* adsorbed AlHI2 on the Al/Cu-terminated (001) facet of the η2 phase of CuAl (lattice parameters a > c > b): rev-vdW-DF2 zero-point energy change on adsorption 0.03 eV, net Bader charge on the adsorbate -0.41 e, work function change on adsorption (one adsorbate per 1.23 nm²) 0.54 eV, highest harmonic wavenumber of the adsorbate 1234 cm-1